Calculated properties

DFT-r2SCAN predicts that neutral tin on the germanium site in Sr2SnGe2 (P4/mbm) (30-atom host supercell, chemical potentials taken from the elemental phases) (remark: doubtful: the cell's symmetry or starting geometry may have kept it from a lower structure) has a ΔE_f of 0.10 eV.

DFT (LDA) gives a neutral magnesium monovacancy (site 2 of 2) in Mg2SnSiN4 (P2_1) (32-atom host supercell, chemical potentials taken from the elemental phases) (remark: doubtful: it includes the strain energy of another functional's geometry) a ΔE_f of 6.93 eV.

DFT-r2SCAN predicts that a neutral Cu vacancy in ScCuIn (P63/mmc) (36-atom cell, from the pure elements) has a ΔE_f of 1.03 eV.

DFT-PBEsol gives a neutral aluminum monovacancy (site 1 of 6) in GaAl6P2As5 (Imm2) (28-atom host supercell, chemical potentials taken from the elemental phases) (remark: doubtful: the cell, or its vacuum, may be too small for this result) a ΔE_f of 3.41 eV.